Simulation summary

r2SCAN run on Al₄Ga₃As₇ (R3m), R3m ordered phase, 29% dissimilar pairs (remark: doubtful: it includes the strain energy of another functional's geometry) finished: ΔE relative to the R3m ordered structure (14% unlike pairs) = 0.823 meV per atom